First-principles data

## germanium, N on a lattice site
DD-RSH-CAM results
nearest-neighbour distance d_NN of N (neighbour: Ge), charge 0: 2.10 Å
N dopant offset from the lattice site at q = 0: 0.00 Å
nearest-neighbour distance d_NN of N (neighbour: Ge), charge -1: 2.09 Å
N dopant offset from the lattice site at q = -1: 0.02 Å

## alpha-GeSe (space group Pnma), N on Se's site
r2SCAN+rVV10 results
nearest-neighbour distance d_NN of N (neighbour: Ge), charge 0: 1.91 Å
N dopant offset from the lattice site at q = 0: 0.53 Å
nearest-neighbour distance d_NN of N (neighbour: Ge), charge -1: 1.92 Å
N dopant offset from the lattice site at q = -1: 0.51 Å

## As1 Ge1 Se1 (space group #52), substitutional N on the Se site
r2SCAN+rVV10 results
nearest-neighbour distance d_NN of N (neighbour: Ge), charge +1: 1.92 Å
N dopant offset from the lattice site at q = +1: 1.37 Å
nearest-neighbour distance d_NN of N (neighbour: Ge), charge 0: 1.84 Å
N dopant offset from the lattice site at q = 0: 0.66 Å
nearest-neighbour distance d_NN of N (neighbour: Ge), charge -1: 1.81 Å
N dopant offset from the lattice site at q = -1: 0.50 Å